NbIr₂ (P6/mmm, no. 191) / BLYP / E_form -0.31 eV/atom
InGa2Te4 (Pm) / DFT (LDA) (remark: doubtful: it includes the strain energy of another functional's geometry) / E_form -0.22 eV/atom